We ran r2SCANh on K2MgMn2P2F2 [I4/mmm, no. 139] and found that its band gap by r2SCANh is 2.02 eV and its excess of the least direct gap over the band gap by r2SCANh is 0.00 eV.
We ran r2SCANh on Cs23Ti12O35 [P1] and found that its band gap by r2SCANh is 2.58 eV and its excess of the least direct gap over the band gap by r2SCANh is 0.70 eV.